Computed values

[r²SCAN] Ti2Ag2C (space group R-3m): enthalpy of formation = -0.4 eV atom⁻¹
[r2SCAN+rVV10] Mg2CdBeS4 (space group Pmn21, no. 31): enthalpy of formation = -1.3 eV atom⁻¹
[r2SCAN+U] chromium uranate (CrUO4) (space group Pbcn, no. 60): enthalpy of formation = -3.0 eV atom⁻¹
[r2SCAN+rVV10] CuCd2InSe4 (space group Cm, no. 8): enthalpy of formation = -0.6 eV atom⁻¹